{"compound": "PbPd(CN)4", "space_group": "P2/c", "method": "r2SCAN meta-GGA", "optical dielectric constant": 3.56}
{"compound": "Mg2P", "space_group": "Fm-3m, no. 225", "method": "DFT (PBEsol)", "net magnetic moment μ [μ_B/atom]": 0.00}
{"compound": "La2RhIn", "space_group": "Fm-3m, no. 225", "method": "r²SCAN+rVV10", "volume [A^3/atom]": 26.6}
{"compound": "TcP3", "space_group": "Pnma, no. 62", "method": "r2SCAN meta-GGA", "computed smallest direct band-gap energy Eg,dir [eV]": 0.37}
{"compound": "SrCd2O3", "space_group": "R3m, no. 160", "method": "r2SCAN meta-GGA", "computed Kane parameter Ep for the transition across the lowest direct bandgap [eV]": 2.31, "computed absorption onset relative to the band gap [eV]": 0.03}
{"compound": "GeS2", "space_group": "P42/nmc", "system": "gap: HSE06, wavelength: 589, thickness: 500", "method": "r²SCAN with independent particles and HSE06's gap, at 589 nm", "index of refraction at λ = 589 nm (if hν is below the direct bandgap)": 2.45, "birefringence Δn at 589 nm for a photon energy below the direct gap": 0.025}
{"compound": "LiAlC", "space_group": "F-43m, no. 216", "method": "r2SCAN meta-GGA", "computed Kane parameter Ep for the transition across the lowest direct bandgap [eV]": 9.87}
{"compound": "NaZrTcH6", "space_group": "R-3m, no. 166", "method": "at 0 K, the Pockels tensor", "max. clamped EO coefficient rij [pm/V]": 0.00, "maximum clamped electro-optic figure of merit n³r/ε (ε along the field) [pm/V]": 0.00, "largest product of refractive index cubed and clamped Pockels coefficient [pm/V]": 0.00}
{"compound": "Zr3Cu3Sb4", "space_group": "I-43d, no. 220", "method": "r2SCAN meta-GGA", "r.m.s. velocity on the Fermi surface [10⁵ m/s]": 2.12}
{"compound": "kesterite CZGSe", "method": "r²SCAN+rVV10", "conduction-band density of states effective mass [m_e]": 0.07, "effective electron mass mn* in the direction of lowest mass [m_e]": 0.08, "effective electron mass mn* in the direction of largest mass [m_e]": 0.09, "splitting between the lowest and next conduction bands at the conduction band minimum [eV]": 1.53, "DOS effective mass md* for holes [m_e]": 0.79, "effective hole mass mh* along the direction of smallest mass [m_e]": 0.50}
{"compound": "grossite CA2", "method": "the Bethe-Salpeter equation (on r²SCAN's bands, from G0W0's gap)", "computed energy of the lowest optically active exciton (with Eg from G0W0) [eV]": 6.60}
{"compound": "LiTi2Al3", "space_group": "Cmmm, no. 65", "method": "r2SCAN meta-GGA", "computed Eg [eV]": 0.00}
{"compound": "Zr3Nb6Ge2C7", "space_group": "R-3m, no. 166", "method": "PBEsol, quasi-harmonic to first order", "direction-averaged linear CTE at 300 K from PBEsol [ppm/K]": 6.1, "DFT-PBEsol average linear TEC in the range 300–1000 K [ppm/K]": 7.1, "PBEsol thermal pressure coefficient at 300 K [MPa/K]": 4.21}
{"compound": "NbSeCl3", "space_group": "P2/c, no. 13", "method": "r²SCAN+D4", "mass density [g/cm³]": 3.63, "ΔE vs. competing phases [meV per atom]": -7}
{"compound": "Tl3TmU3O12", "space_group": "R-3m", "method": "r2SCAN meta-GGA", "mass density [g/cm³]": 9.03, "ΔE vs. competing phases [meV per atom]": 49}
{"compound": "In3PTe2", "space_group": "R3m, no. 160", "method": "r2SCAN meta-GGA", "formation enthalpy [eV/atom]": -0.42}
{"compound": "defect chalcopyrite cadmium thioaluminate", "space_group": "I-4, no. 82", "method": "r2SCAN meta-GGA", "thermal pressure coefficient at 300 K (r2SCAN) [MPa/K]": 0.85, "relaxation strength for thermoelastic damping (TED) at 300 K from r2SCAN [parts per thousand]": 3.22}
{"compound": "Rb2NaGaSb2", "space_group": "Ibam, no. 72", "method": "r²SCAN+rVV10", "net magnetic moment μ [μ_B/atom]": 0.00}
{"compound": "B2 TiRu", "space_group": "Pm-3m, no. 221", "method": "r2SCAN meta-GGA", "ω_log (r2SCAN) [meV]": 26.6, "electron–phonon coupling constant times mean square phonon energy [meV²]": 105}
{"compound": "PtI2Br2", "space_group": "Cmmm", "method": "rev-vdW-DF2", "volume [A^3/atom]": 30.5}
{"compound": "CaPb2Po3", "space_group": "P-3m1, no. 164", "method": "HSE06 with spin-orbit coupling", "HSE06+SOC band gap [eV]": 0.17, "E_inv (HSE06, negative for inverted bands) [eV]": -0.19, "HSE06 topological band gap [eV]": 0.17}
{"compound": "RbKGe2I6", "space_group": "R3", "method": "HSE06 hybrid DFT", "computed smallest direct band-gap energy Eg,dir [eV]": 2.07, "computed Eg (with SOC) [eV]": 1.93}
{"compound": "MgCo2B2", "space_group": "I4/mmm, no. 139", "method": "r2SCAN meta-GGA", "net magnetic moment μ [μ_B/atom]": 0.00}
{"compound": "LiMg2In", "space_group": "F-43m, no. 216", "system": "non-spin-polarized", "method": "r2SCAN meta-GGA", "formation enthalpy [eV/atom]": -0.18}